CoPt2Ni, thin film exposing the (100) face, approximately 9 Å in thickness, {110}-oriented with respect to the parent tetragonal axes; HISS; total magnetic moment per atom 1.0 μB per atom
BaUTe4 [C2/m]; r2SCAN; total magnetic moment per atom 0.4 μB per atom
Mn3Ni2 [P4/mmm], (001) surface, 7.6 Å film; r2SCAN; total magnetic moment per atom 2.6 μB per atom
O3-CoO2, two-dimensional crystal, thickness of 4 layers; r2SCAN+D3(BJ); total magnetic moment per atom 0.3 μB per atom
FeTeO3F [P21/c], (001) surface, 18.5 Å film; PBEsol (remark: not the ground state); total magnetic moment per atom 0.8 μB per atom
Fe2AgS3, thin film exposing the (001) face, thickness ≈ 11 Å, Te substituted for the outermost S; HSE06; total magnetic moment per atom 0.8 μB per atom
Rb2ReBr6 [Fm-3m]; mTASK (remark: not the ground state); total magnetic moment per atom 0.3 μB per atom
AlB2-type GdB2; LDA; total magnetic moment per atom 2.5 μB per atom
MnTe2S6 [C2/m], sheet, 2 layers; r2SCAN+rVV10; total magnetic moment per atom 0.3 μB per atom
FePt4 [R-3m, rhombohedral]; MS-PBEl; total magnetic moment per atom 0.8 μB per atom
Fe5Ir4 [I4/mmm, tetragonal], (100) slab, t_film = 7.8 Å; r2SCAN; total magnetic moment per atom 1.9 μB per atom
TaMnNi6 [P4/mmm, tetragonal]; r2SCAN+rVV10; total magnetic moment per atom 0.6 μB per atom
Ta5Fe [P4/mmm, tetragonal]; r2SCAN+rVV10; total magnetic moment per atom 0.1 μB per atom
Eu2ZnCu3Ga4 [Cm]; HISS; total magnetic moment per atom 1.5 μB per atom
Rh2Ni3 [Immm, orthorhombic], (001) slab, t_film = 19.2 Å; HSE06; total magnetic moment per atom 1.0 μB per atom
CoPt2Cu4 [Immm], (100) surface, 4.0 Å film; r2SCAN; total magnetic moment per atom 0.4 μB per atom